{"formula": "Al on Ga's site near the interface of amorphous SiO2 on β-Ga2O3(-201)", "case": "2.5 Å into the β-Ga2O3 from interface 1", "xc": "DFT-HSE06", "remark": "one site in one model; includes a wider rearrangement of the stack; involves a charge at which the stack's own anions bond to each other; this method missed its lab check", "(+2/0) charge-state transition level above the valence-band edge of β-Ga2O3 [eV]": 1.14}